First-principles data

- GeTi2 [P-62m, No. 189]: DFT (r2SCAN) formation energy from the elements -0.7 eV per atom
- FeSi-type OsSi [P213]: hybrid DFT (HSE06) computed bandgap 1.1 eV; vs measured: band gap = 0.34 eV (cubic)
- (100) Fe5Mn5Si6 surface [Amm2, No. 38]: DFT (r2SCAN) r²SCAN ΔE_ads(O) -0.775 eV
- Cd2O3Rb2 [P2_1/c, No. 14]: DFT (r2SCAN) formation energy from the elements -1.3 eV per atom
- (10-11) SSe3Ti3 surface [P6_3/m, No. 176]: DFT (r2SCAN) surface energy σ 0.8 J/m²
- ordered InTe0.5S2.5 [P1, No. 1], lithium interstitial (Li_{i}): r²SCAN+rVV10, against HSE06's band edges position of the defect's donor level below E_CBM 1.03 eV, acceptor ionization energy 1.56 eV, depth of the defect's deepest level from the nearer band edge 1.03 eV
- Y8ZrV7O32 [I-4]: B3LYP (remark: the magnetic order is undecided) magnetic moment per atom 0.0 μ_B/atom
- AgMo3Nb8O32 [P1, No. 1]: DFT (r2SCAN) (remark: the magnetic order is undecided) magnetic moment per atom 0.0 μ_B/atom